1. LaTa2Ir2 (space group I4/mmm), Mn substituting for Ir, 1 in 10: r2SCAN+rVV10+SOC D(E) averaged from about 0.4 eV below to about 0.4 eV above EF 0.604 states/eV per atom
2. tetragonal Ir₂RhPt₁₂ (space group I4/m, tetragonal): PET-OMat-S (machine-learned potential) average volume per atom 15.4 Å³/atom